Computed values

With HSE06, we obtain for Bi2HgO5 [#61] a computed E_g (direct) of 1.29 eV.
Calculations on MoP2 [#36] with r²SCAN yield a mass per unit volume of 5.92 g/cc, a formation energy ΔE_cp relative to the most competing phases of -21 meV per atom, an E_coh of 4.69 eV per atom and a DOS at the Fermi level of 0.17 per eV per atom.
With r²SCAN, we obtain for the (0001) face of Cs2Ca2TeO6 [#148] an E_vac − E_VBM of 2.53 eV.
With r²SCAN, we obtain for ordered Mg0.75Zn0.25S [#31] a mass per unit volume of 2.53 g/cc, a formation energy ΔE_cp relative to the most competing phases of 26 meV per atom and an E_coh of 3.78 eV per atom.
Calculations on spinel Mg2GeO4 with a learned potential, Reuss's bound at 300 K, on a structure that the potential relaxed and DFT didn't yield a MLFF Reuss bound on the bulk modulus at T = 300 K of 175.6 GPa. Experiment gives it a bulk modulus of 179 GPa (spinel, single crystal, 298 K, adiabatic).
With r²SCAN, we obtain for Mg3NbRh4 [#47] a shear modulus μ of 70 GPa and a Young's modulus of 181 GPa.
Calculations on KSi2N3 [#36] with HSE06 yield a computed bandgap of 5.06 eV.
With r²SCAN, we obtain for TaVP [#62] a bulk modulus B of 241 GPa.
With r²SCAN, we obtain for the (10-2) face of Na2CrF4 [#14] an E_vac − E_VBM of 2.91 eV.
With r²SCAN, we obtain for the (110) face of D022 TaGa3 a vacuum work function of 4.00 eV.
Calculations on the (201) face of Nb2FeB2 [#127] with r²SCAN yield a surface energy σ of 3.01 J/m^2.
Calculations on Mn2FeGa3 [#64] with r²SCAN yield a mean atomic volume of 13.7 A^3/atom.